DFT results

Cd3BeS2Se2 (Cmm2) | PBEsol+D3(BJ) | average electron effective mass 0.14 m_0
hexagonal BeLa<sub>2</sub>Sb<sub>2</sub>Te (P-6m2) | r2SCAN | average electron effective mass 0.58 m_0
Sb2Ge3O9, sheet, +1% uniaxial strain in its plane, at right angles to a shortest lattice vector | r2SCAN | average electron effective mass 5.28 m_0
Ba2TiMnO6 (Fm-3m) | PBE (remark: not the ground state; doubtful) | average electron effective mass 0.57 m_0
trigonal GaAl<sub>2</sub>P<sub>3</sub> (P3m1), (11-20) in-plane biaxial strain of -1% | LDA | average electron effective mass 0.34 m_0
triclinic K<sub>2</sub>Li<sub>8</sub>NbSbO<sub>10</sub> (P1) | PBEsol | average electron effective mass 0.83 m_0
ZrTiO4 (I-4m2), +1% biaxial strain in the (001) plane | PBE | average electron effective mass 0.76 m_0
tetragonal Rb<sub>2</sub>HgF<sub>4</sub> (I4/mmm), under 0.5 GPa | r2SCAN | average electron effective mass 0.62 m_0
trigonal ZrSiC<sub>2</sub> (P3m1) | AM05 (remark: doubtful) | average electron effective mass 0.58 m_0
orthorhombic AlB<sub>3</sub>N<sub>4</sub> (Imm2), under 0.5 GPa | LDA (remark: doubtful) | average electron effective mass 0.65 m_0
rhombohedral ScInO<sub>3</sub> (R32), ε<sub>biax</sub> = +2% in the (0001) plane, all other strains zero | PBE | average electron effective mass 0.33 m_0
ZrS2 (Pca21), +1.5% uniaxial strain along [100], other dimensions held | PBEsol | average electron effective mass 0.77 m_0
trigonal Pb<sub>2</sub>CaI<sub>6</sub> (P3m1) | PBE+D3(BJ) | average electron effective mass 0.35 m_0
rhombohedral Cs<sub>2</sub>LiInCl<sub>6</sub> (R-3m) | r2SCAN | average electron effective mass 0.83 m_0
rhombohedral GaAl<sub>6</sub>As<sub>7</sub> (R3m) | PBEsol | average electron effective mass 0.09 m_0
rhombohedral ordered Mg<sub>0.4</sub>Zn<sub>0.6</sub>O (R-3m), under 9 GPa | LDA | average electron effective mass 0.30 m_0
gamma-GaSe, (0001) in-plane biaxial strain of +2% | r2SCAN+D3(BJ) | average electron effective mass 0.13 m_0; vs lab value: unstrained GaSe (phase not stated): electron mass = 1.6 m_e (along c, indirect-gap conduction band minimum)
rhombohedral LiTaO<sub>3</sub> (R-3c), under 4 GPa | r2SCAN (remark: doubtful) | average electron effective mass 0.66 m_0
tetragonal Pb<sub>2</sub>SnTiO<sub>6</sub> (P4mm) | r2SCAN | average electron effective mass 0.55 m_0
rhombohedral KO<sub>3</sub>Br (R3m), shear strain of +3% between the [0001] and [11-20] directions | PBEsol | average electron effective mass 0.71 m_0
trigonal ordered W<sub>0.5</sub>Mo<sub>0.5</sub>SSe (P-3m1), uniaxial [1-100] strain of -0.5% | GFN1-xTB (tight binding) (remark: doubtful: it relaxed to a cell whose proportions differ from the given one's by over 8%) | average electron effective mass 0.98 m_0
Hf2PbSiO8 (I-4m2) | PBE | average electron effective mass 0.59 m_0
hexagonal CsBa<sub>2</sub>PI<sub>2</sub> (P-6m2) | RPBE | average electron effective mass 0.42 m_0
monoclinic ordered Si<sub>0.5</sub>Ge<sub>0.5</sub> (C2/c), under 1.5 GPa | GFN1-xTB (tight binding) (remark: doubtful: the gap is so narrow that the bands may be inverted) | average electron effective mass 0.31 m_0